Calculated properties

Within r²SCAN, cubic NiCo3Fe12 (Pm-3m, no. 221) is found to have a density of states within about 0.4 eV of the Fermi energy of 0.443 states/eV per atom, a near-E_F spin polarization of -39.09 % and a maximum spin magnetic moment on a single atom of 2.917 Bohr magnetons.

monoclinic CF4 (C2/c, no. 15) (at 2 GPa) was studied in HISS, where its calculated smallest valence-to-conduction band gap at the same k-point equals 13.95 eV.

triclinic C24H15F6O8PSe8 (P-1, no. 2) was studied in rVV10, where its G_Hill equals 7.70 GPa, its Hill Young's modulus E_H equals 20.40 GPa and its VRH Poisson's ratio equals 0.325.

Within HSE06, tetragonal CdPt2Cr (P4/mmm, no. 123) (-2.4% uniaxial strain along [110]) is found to have a calculated band gap E_g of 0.00 eV.

Within rev-vdW-DF2, tetragonal AgNiTi4 (P4/mmm, no. 123) (+2% biaxial strain in the (110) plane, other dimensions held) is found to have a density of states within about 0.2 eV of the Fermi energy of 0.769 states/eV per atom.

Within HSE06, trigonal ZnSnSe2 (P3m1, no. 156) is found to have a calculated band gap E_g of 1.01 eV.

Within TASK, orthorhombic WLa2O6 (Pmn2_1, no. 31) (-2.25% biaxial strain in the (001) plane) is found to have a conduction-band effective mass of 1.76 m0.

LaAuZnAs2 (P3m1) was studied in PBEsol, where its frequency of the lowest Γ-point optical mode (negative values denote imaginary frequencies) equals 43.51 1/cm.